Computed values

- monoclinic HfO2, substitutional W impurity at the Hf site complexed with a substitutional Si impurity at the Hf site, total spin moment of 1 μB in the -1 charge state and 2 μB in the -2 charge state, with a metastable structure in the -2 charge state: DD-r²SCAN (remark: may be a broken-symmetry spin state) mass-weighted displacement ΔQ between the charge states (-1/-2) 1.90 amu^½ Å, largest displacement of an atom between the charge states (-1/-2) 0.13 Å
- ZrHfO4 in Pc, vacant O site complexed with a substitutional Ga impurity at the Hf site, O site, CN = 2 Hf + 1 Zr, ⟨d⟩ = 2.11 Å, M = 1 μB (q = +2) and 0 μB (q = +1): DD-r²SCAN mass-weighted displacement ΔQ between the charge states (+2/+1) 3.49 amu^½ Å, largest displacement of an atom between the charge states (+2/+1) 0.28 Å
- As on Al's site near the interface of Al2O3 on cation-terminated In0.5Ga0.5As(001), 5.8 Å into the amorphous Al2O3 from interface 1, the upper cation-terminated (001) face of In0.5Ga0.5As against Al2O3, at a site bonded to 5 O: hybrid DFT (HSE06) (remark: one site in one model; one charge is only metastable; includes a wider rearrangement of the stack; not converged with the cell's size; this method missed its lab check; includes rebonding) mass-weighted displacement ΔQ between the charge states (+2/0) 20.6 amu^½ Å
- rhombohedral AlLaO3, substitutional Cu impurity at the Al site, total magnetic moment 1 μB for q = +1 and 2 μB for q = 0: DFT (r2SCAN) mass-weighted displacement ΔQ between the charge states (+1/0) 1.34 amu^½ Å, largest displacement of an atom between the charge states (+1/0) 0.07 Å
- diamond cubic Si in Fd-3m, B on Si's site next to interstitial Si, net spin 0 μB at charge +1 and 1 μB at charge 0: DFT (r2SCAN) (remark: one charge is never the lowest (negative U)) mass-weighted displacement ΔQ between the charge states (+1/0) 4.78 amu^½ Å, largest displacement of an atom between the charge states (+1/0) 0.58 Å
- alpha-Al2O3 in R-3c, substitutional La impurity at the Al site, total magnetic moment 1 μB for q = +1 and 0 μB for q = 0: DD-r²SCAN mass-weighted displacement ΔQ between the charge states (+1/0) 2.26 amu^½ Å, largest displacement of an atom between the charge states (+1/0) 0.21 Å
- zinc-blende GaAs in F-43m, vacancy of As next to interstitial H, net spin 1 μB at charge -1 and 0 μB at charge -2: HISS (remark: one charge is never the lowest (negative U); the same atoms are lower as another defect) mass-weighted displacement ΔQ between the charge states (-1/-2) 13.68 amu^½ Å, largest displacement of an atom between the charge states (-1/-2) 1.35 Å
- interstitial O near the interface of amorphous HfO2 on amorphous InGa3Zn2O8, 0.0 Å into the amorphous HfO2 from interface 2, bonded to 2 O at charge +2, bonded to 2 Hf + 1 In + 1 Zn at charge -2: hybrid DFT (HSE06) (remark: one site in one model; includes a wider rearrangement of the stack; the defect moves or rebonds away from this site; not converged with the cell's size; this method missed its lab check; includes rebonding) mass-weighted displacement ΔQ between the charge states (0/-2) 26.7 amu^½ Å
- α-quartz SiO2, H in an interstitial position complexed with a substitutional P impurity at the Si site, total spin moment of 1 μB in the +1 charge state and 0 μB in the 0 charge state, with a metastable structure in the 0 charge state: DFT (r2SCAN) (remark: it has rearranged away from the named sites; one charge is never the lowest (negative U)) mass-weighted displacement ΔQ between the charge states (+1/0) 2.98 amu^½ Å, largest displacement of an atom between the charge states (+1/0) 0.72 Å
- near-interface V_S, amorphous HfO2 on 1L WS2, distance 1.5 Å from interface 1 into the WS2 monolayer, site bonded to 3 W atoms: HSE06+D3(BJ) (remark: one site in one model; this method missed its lab check) mass-weighted displacement ΔQ between the charge states (0/-1) 1.9 amu^½ Å
- 4H-SiC, substitutional vanadium impurity at the Si site complexed with a substitutional Cl impurity at the C site, on the quasi-cubic site of C and the quasi-cubic site of Si, net spin 1 μB at charge +3 and 2 μB at charge +2: DD-r²SCAN mass-weighted displacement ΔQ between the charge states (+3/+2) 1.33 amu^½ Å, largest displacement of an atom between the charge states (+3/+2) 0.16 Å
- B4 ZnO, H in an interstitial position complexed with a substitutional In impurity at the Zn site, total spin moment of 1 μB in the +1 charge state and 0 μB in the 0 charge state, with a metastable structure in the 0 charge state: DFT (r2SCAN) (remark: one charge is never the lowest (negative U); the pair isn't bound at some charges; one charge would lose its carrier to a band) mass-weighted displacement ΔQ between the charge states (+1/0) 3.24 amu^½ Å, largest displacement of an atom between the charge states (+1/0) 0.42 Å